Computed values

We ran r²SCAN on B on the Si site in sinoite (Si2N2O) (charge state -1) and found that its O Bader charge (one atom, 1.5 Å from the defect center) is -1.62 e, its mean Bader charge on 3 N atoms at 1.6 Å from the defect centre is -2.26 e, its Si Bader charge (one atom, 2.8 Å from the defect center) is 3.12 e, its mean Bader charge on 4 Si atoms at 2.9 Å from the defect centre is 3.12 e, its mean Bader charge on 2 Si atoms at 3.0 Å from the defect centre is 3.12 e and its N Bader charge (one atom, 3.2 Å from the defect center) is -2.31 e.
When gaseous AlH(PH3) (name: hydrido(phosphine)aluminium) is calculated with ωB97M-V//ωB97X-D3(BJ), the Al 3s weight in the hole orbital created by vertical ionization is 42 %, the Al 3p weight in the hole orbital created by vertical ionization is 32 %, the H 1s weight in the hole orbital created by vertical ionization is 20 % and the r_rms (ionized orbital, vertical ionization) is 1.9 Å.
We ran detailed balance with unit sticking on r²SCAN+rVV10//rev-vdW-DF2 on Ti(CH3CH(CH3)O)4 adsorbed on Si-terminated C49-TiSi2(021) (axes a < c < b) (remark: the same calculation in rev-vdW-DF2 missed its lab check on binding energies) and found that its base-10 logarithm of the desorption rate constant in s⁻¹ at 200 °C is -0.4, its base-10 logarithm of the desorption rate constant in s⁻¹ at 300 °C is 3.4 and its base-10 logarithm of the desorption rate constant in s⁻¹ at 400 °C is 6.0.
We ran HSE06-D3(BJ)//r²SCAN+rVV10 on the etch step (*O)3SiF + MeOH(g) → (*O)2SiF(OCH3) + *OH (MeOH breaking the Si-O back bond) on α-cristobalite SiO2(101) with 4.9 single silanols per nm² (1.63 nm² cell) (remark: r2SCAN+rVV10 missed its lab check on barriers; a higher saddle may lie on the way) and found that its ΔE‡ relative to the adsorbed reactants is 1.62 eV, its TS energy relative to isolated reactants is 0.91 eV and its reverse barrier is 0.44 eV.
We ran CCSD(T)//ωB97X-D3(BJ) on the reaction SnF2(NH2)2(g) + e⁻ → SnF2(NH2)(g) + NH2⁻(g) (remark: not checked against measurements) and found that its thermodynamic threshold (T = 0 K) is 2.46 eV.
We ran r²SCAN+rVV10 on WCl5 adsorbed on bare TiN(100) (1.16 nm² cell) and found that its shortest distance from the molecule's W to the surface's N is 2.14 Å, its shortest distance from the molecule's Cl to the surface's Ti is 2.42 Å, its percentage elongation of the most stretched W-Cl bond of the adsorbate is 9 % and its net molecular charge in the adsorbed state (Bader partitioning) is -1.29 e.
When wurtzite GaN co-doped with Ca (16.7% of cation sites) and Ti (16.7% of cation sites) (fully relaxed, single Ga32Ca8Ti8N48 SQS) is calculated with HSE06 on r²SCAN+rVV10 geometries (remark: this method missed its lab check), the calculated VBM–CBM gap (counting any defect levels) is 2.61 eV.
We ran PBEsol on HSE06 geometries on a Si dangling bond (backed by three Si, a model of the Pb1 centre) with added Cl (charge 0; at the interface; nearest its centre are Cl at 1.0 Å, Si at 1.0 Å and Si at 2.7 Å) in a stack of SiO2 on Si(001) (remark: atoms' shifts narrowly missed their lab check; one small model of the interface) and found that its defect-induced ΔEB(O 1s) (initial state, one atom 3.5 Å from the defect center, higher of 2 distinct values there) is 0.05 eV, its Si 2p ΔBE due to the defect (initial state, single atom, r = 3.6 Å from the defect centre) is -0.02 eV, its initial-state ΔBE(O 1s) due to the defect (avg. of 2 atoms, 3.8 Å from defect center) is -0.10 eV, its defect-induced O 1s core-level binding energy shift (initial-state approximation, mean of 2 atoms at 4.0 Å from the defect centre, lower-valued of 2 groups there) is 0.01 eV, its defect-induced ΔEB(O 1s) (initial state, one atom 4.0 Å from the defect center, higher of 2 distinct values there) is 0.05 eV and its Si 2p ΔBE due to the defect (initial state, single atom, r = 4.2 Å from the defect centre) is -0.05 eV.
We ran a mean-field microkinetic model on RPBE//rev-vdW-DF2 (worse than guessing on published processes) on the NiCp2/Si3H8 thermal ALD process for NiSi2 on Si-terminated NiSi2(111) (doses: 10 Pa for 2 s then 100 Pa for 10 s, with 5 s purges) (remark: this model missed its lab check; growth from the precursor alone may be false; the model has no sink for the precursor's carbon, so any that stays limits growth; no growth of NiSi2; that may be false, as this functional puts deposition too far uphill) and found that its net GPC (Ni, 400 °C) is 0.00 atoms/nm² and its net GPC (Si, 400 °C) is 0.00 atoms/nm².
We ran r²SCAN+rVV10 on the reaction SiH3Cl(g) → SiH3* + Cl* (dissociative adsorption) at the two atoms of one dimer (bare Ge and bare Ge) on otherwise H-covered Ge(001) with a (2×1) reconstruction (periodic surface cell, 2.56 nm²) (remark: this method missed its lab check on barriers) and found that its forward reaction barrier from the adsorbed state is 0.36 eV, its ETS relative to separated reactants is -0.03 eV, its reverse barrier is 1.59 eV and its overall reaction barrier, maximum energy rise from any state to a subsequent state is 0.36 eV.
We ran HISS on extra O atom at an interstitial site near the amorphous HfO2/amorphous InGaZnO4 interface (distance to interface 1 = 3.9 Å, in a-HfO2, local coordination 3 Hf + 1 O at q = +2, 3 Hf at q = -2) (remark: one site in one model; not converged with the cell's size; the same calculation in HSE06 missed its lab check) and found that its ε(+2/+1) − E_VBM, a-InGaZnO4 is 1.58 eV.
When the reaction MoHCp2* → MoH(Cp)* + (Cp)* on Si-terminated hexagonal MoSi2(10-11) is calculated with r²SCAN+rVV10//rev-vdW-DF2 (remark: this method puts whole depositions too far uphill; the surface itself rearranges), the ΔE_rxn (species adsorbed separately) is -0.64 eV.
When the removal of one surface atom as Mo(g) on H adsorbed on clean Mo(110), coverage 10.7 nm⁻² (0.84 nm^2 surface supercell) is calculated with RPBE//r²SCAN+rVV10 (remark: not checked against measurements; an upper bound), the removal energy at the easiest site found, with any ligands taken from the surface is 6.99 eV.
When Al on the Ge site in alpha-quartz GeO2 in P3_121 (most stable geometry for each charge state) is calculated with HSE (remark: the supercell may bias an open shell's anisotropy; not checked against measurements), the CTL (+1/0) referenced to the valence band edge, cell volume changed hydrostatically by -1.5% is 0.533 eV, the CTL (+1/0) referenced to the valence band edge, cell volume changed hydrostatically by +1.5% is 0.534 eV, the ε(+1/0) − E_VBM at -2% biaxial (001) strain is 0.543 eV, the ε(+1/0) − E_VBM at +2% biaxial (001) strain is 0.521 eV, the (+1/0) charge transition level above the VBM at -1% strain under uniaxial stress along [100], most favorable defect orientation is 0.531 eV and the (+1/0) charge transition level above the VBM at +1% strain under uniaxial stress along [100], most favorable defect orientation is 0.526 eV.
We ran ωB97M-V//ωB97X-D3(BJ) on the gas-phase dissociative electron attachment e⁻ + GaMe2(SiH3) → GaMe(SiH3) + CH3⁻ (remark: not checked against measurements) and found that its thermodynamic threshold (T = 0 K) is 3.08 eV.
We ran r²SCAN+rVV10 on F/RuAl(110) with 1.0 F atoms nm⁻² adsorbed on the originally clean surface (1.00 nm^2 surface supercell) (remark: from a provisional projection; r2SCAN+rVV10's magnetism here may be an artefact) and found that its mean F-Ru ICOHP (added F bonded to 1 Al and 2 Ru) is -0.66 eV, its mean F-Ru bond order ICOBI (added F bonded to 1 Al and 2 Ru) is 0.09, its mean F-Al ICOHP (added F bonded to 1 Al and 2 Ru) is -5.83 eV and its mean F-Al bond order ICOBI (added F bonded to 1 Al and 2 Ru) is 0.45.
When Zr on Si's site in alpha-Si3N4 in P31c (on the 6c site with 4 N neighbours at a mean 1.74 Å) is calculated with r²SCAN with HSE06 band edges (remark: such peaks were too low in GaN), the peak photon energy emitted if hole capture by the -1 charge state is radiative is 3.98 eV.
When a free-standing (100) film of 7 cation layers cut from rock salt (Fm-3m) MgO (3×3 cell, bare, doped with 1 Ca for Mg per 79 Å² cell, dopants in the middle layers) is calculated with one-shot HSE06 on r²SCAN+rVV10 orbitals and geometries (remark: not checked against measurements), the solution energy (taking up rock-salt CaO and giving off rock-salt MgO) is 1.133 eV per Ca.
We ran HSE06//r²SCAN+rVV10 on hydroxylated bixbyite In2O3(111) (3.4 bridging OH/nm²) after adsorption of 4.5 HF/nm² (1.78 nm^2 surface supercell) (remark: a rebuilt layer, which a real surface needn't reach) and found that its modification-induced vacuum level shift, measured against the potential deep inside the slab is 1.30 eV.
When vacancy-compensated Y-doped Pca2₁ HfO2, Y on 12.5% of cation sites and vacancies on 3.12% of O sites (fully relaxed, single Hf28Y4O62 SQS) is calculated with r²SCAN+rVV10 (remark: not checked against measurements), the average high-frequency dielectric constant ε∞ is 4.58.
When the reaction of Co(CO)4(g) with SiH2Cl2(g) to give CoSi(s), 4 CO(g) and 2 HCl(g) is calculated with RPBE//rev-vdW-DF2 (remark: this method missed its lab check, putting depositions too far uphill), the electronic energy of reaction is 2.52 eV, the reaction free energy at 200 °C with each gas at 1 bar is -0.12 eV, the reaction free energy at 300 °C with each gas at 1 bar is -0.62 eV and the reaction free energy at 400 °C with each gas at 1 bar is -1.12 eV.
We ran GGA-PBEsol on the Mo monomer on W(110) with a quarter of the first-layer atoms replaced by Mn (remark: the added element's arrangement is assumed) and found that its d_min(adatom–Mn) at the lowest-energy adsorption site is 2.18 Å, its had at the global-minimum site (zero at the clean surface's outermost atom) is 1.58 Å, its q_Bader at the most stable adsorption site is -0.05 e and its absolute Hirshfeld spin moment of the adatom at its most stable site is 0.01 Bohr magnetons.
We ran optB88-vdW on rev-vdW-DF2 geometries on an ordered monolayer of the carboxylic acid C13H10O2 (R-COOH → RCOO* + H*, R = biphenyl-4-yl, H* on a surface anion) on clean Cu2O(111) surface (coverage 4.84 molecules nm⁻², 3 per surface cell) (remark: not checked against measurements; a non-stoichiometric surface may be more stable; not every molecule is bonded to the surface; protons moved, so the layer isn't quite the equation's product; includes a rearrangement of the surface) and found that its ΔE_rxn per molecule (vs uncoated surface + gas, negative if favourable) is -2.29 eV.
When gaseous CdBr (name: cadmium monobromide) is calculated with B2GP-PLYP-D3(BJ)//ωB97X-D3(BJ) (remark: not checked against measurements), the IP_vert is 8.51 eV, the AIE is 8.45 eV, the electron affinity (vertical) is 2.10 eV, the adiabatic electron affinity EA_ad is 2.39 eV and the negative-ion vertical detachment energy is 2.70 eV.